Computed values

the transition state of the gas-phase ligand exchange Ta((CH3)3CN)(N(CH3)2)3 + BH3 → TaH((CH3)3CN)(N(CH3)2)2 + BH2N(CH3)2, singlet path, step 2 of 2 by ωB97X-D3(BJ) → B-N bond distance (bond that forms during the reaction) 1.41 Å, B-N Mayer bond order (bond formed by the reaction) 1.30